First-principles data

compound & case & functional & remark & shortest pseudocubic lattice parameter [Å] & median of the three pseudocubic lattice parameters [Å] & longest pseudocubic lattice parameter [Å] \\
\hline
tetragonal (P42/nmc) ZrO2 with La on 6.25% of the cation sites and compensating vacancies on 1.56% of the O sites & clamped to the polar phase's (111) plane at +3% biaxial strain, in its own lowest orientation, one quasi-random Zr30La2O63 cell & DFT-LDA & not checked against measurements; the tetragonal cell is distorted, and is tetragonal only on average & 5.123 & 5.134 & 5.222 \\